We ran TASK on an O vacancy with 2 Al in place of Hf and Zr beside it near the interface of orthorhombic Hf0.5Zr0.5O2(100) on amorphous SiO2 (0.3 Å into the orthorhombic Hf0.5Zr0.5O2 from interface 1) (remark: one site in one model; one charge is only metastable; the same calculation in HSE06 missed its lab check) and found that its E(0/-1) − E<sub>v</sub>, orthorhombic Hf<sub>0.5</sub>Zr<sub>0.5</sub>O<sub>2</sub> is 5.24 eV.